Crystal, Symmetry, System, Method, Result
Ba3P4, Fdd2, -, r2SCAN meta-GGA, bulk modulus B 37 GPa
AlZr4N3, P63/mmc, -, DFT (PBEsol), atomic volume 14 Å3/atom
Nb2Te3, C2/m, point defect He_i, r2SCAN+rVV10, He–host binding energy for a single guest atom -0.91 eV; relaxation volume Ω_rel of an interstitial helium atom 17.1 Å3; change in the cell's net magnetic moment due to a single helium interstitial 0.00 Bohr magnetons
CaAl2Si2-type BaCd2As2, -, -, HSE06 hybrid DFT, hole Fermi surface complexity factor (HSE06) 0.8; smallest principal hole effective mass (HSE06) 0.28 mₑ; HSE06 hole effective mass along the heaviest direction 0.57 mₑ; minimum vertical separation between the two highest valence bands near the VBM (HSE06) 0.08 eV; assured HSE06 complexity factor for holes 0.8; assured DOS mass md* for holes from HSE06 0.29 mₑ
SrGa2O(BO3)2, R-3c, -, r2SCAN+rVV10, calculated minimum vertical gap between the valence and conduction bands 4.48 eV
Cu7Zn4Ge, P-1, -, r2SCAN+rVV10, enthalpy of formation -0.1 eV/atom
SrZnOSe, P63mc, -, r2SCAN+rVV10, enthalpy of formation -2.0 eV/atom
Pb5Cu10Hg3Zn2S20, C2, -, HSE06 hybrid DFT, calculated band gap 0.0 eV
NaBrO2, P21/c, (10-2) surface, r2SCAN meta-GGA, surface energy 0.0 J m-2
RbSbSe2, P-1, -, r2SCAN+rVV10, mass density 4.65 g cm⁻³; energy relative to the most stable decomposition products -22 meV/atom; cohesion energy 3.06 eV/atom
Zn2TaN3, Cmc2_1, -, r2SCAN meta-GGA, mass density 7.78 g cm⁻³; energy relative to the most stable decomposition products -107 meV/atom; cohesion energy 4.90 eV/atom
Sr2MnSbO6, I4/m, -, HSE06 hybrid DFT, enthalpy of formation -2.3 eV/atom